Simulation summary

- ZnGaAl2Sb4 (I-42m): r2SCAN calculated density 4.86 g/cc, energy relative to competing phases 43 meV/atom, crystal binding energy relative to isolated atoms 2.87 eV/atom, electronic density of states at the Fermi level N(E_F) 0.36 per eV per atom
- AgCdPS4 (I-4): r2SCAN+rVV10 calculated density 3.78 g/cc, energy relative to competing phases 16 meV/atom, crystal binding energy relative to isolated atoms 3.31 eV/atom